Calculated properties

Within hybrid DFT (HSE06), C on N's site next to C on N's site in wurtzite AlN in P63mc (charge +1, spin 1/2, about Cs symmetry) (remark: this charge is never the stable one) is found to have a net spin on all the Al atoms of 0.22 electrons, a net spin on all the C atoms of 0.64 electrons and a net spin on all the N atoms of 0.14 electrons.